DFT results

Calculations on Cd$_3$ZnSSeTe$_2$ [Cm] with hybrid DFT (HSE06) yield a mean distance from Cd to its 4 nearest neighbours of 2.724 Å and a mean distance from Zn to its 4 nearest neighbours of 2.550 Å.
Calculations on BiLiS$_2$ [R$\bar{3}$m] ((0001)-plane biaxial strain: -0.75%) with GW (G₀W₀@PBE) yield a calculated band gap of 2.0 eV.
Calculations on GaAlAg$_2$S$_4$ [I$\bar{4}$] with SevenNet-l3i5 (machine-learned potential) yield a formation energy of -0.6 eV/atom.
Calculations on AlGa$_3$AsSb$_2$P [Pm] with AM05 (remark: doubtful) yield a hole mass (harmonic mean over directions) of 0.271 m_e.
With rVV10, we obtain for InSbSSe$_2$ [P3m1] (shear strain of +4.5% between the [11$\bar{2}$0] and [1$\bar{1}$00] directions) a lowest optical phonon at the zone centre (negative if imaginary) of 31.73 cm⁻¹.
With DFT-LDA, we obtain for CuMgNaSe$_2$ [P2/c] (remark: doubtful: it includes the strain energy of another functional's geometry) a formation energy of -0.7 eV/atom.
With HSE06+BSE, we obtain for rock-salt CaO [Fm$\bar{3}$m] (shear strain of +1.8% between the [110] and [001] directions) a refractive index at 589 nm with excitons of 2.056. As measured, unstrained CaO (Fm-3m) has a refractive index of 1.837 (single crystal, at 589 nm, 298 K).
Calculations on PbZn$_2$SiN$_4$ [Pm] with SG4 yield a volume of 13 Å³/atom.
With EAM (force field), we obtain for hcp Al [P63/mmc] an energy relative to the fcc structure of 19.01 meV/atom.
With PET-MAD-S 1.6 (machine-learned potential), we obtain for HgZn3S3Te [P3m1] a lowest optical phonon at the zone centre (negative if imaginary) of 30.58 cm⁻¹.
With DFT-LDA, we obtain for Zn$_2$MgS$_3$ [P3m1] a volume of 20 Å³/atom.
With DFT (PBEsol), we obtain for In$_2$Ir$_3$CoZr$_2$ [C222] ((010)-plane biaxial strain: +3%) a magnetic moment of 0.1 μB/atom.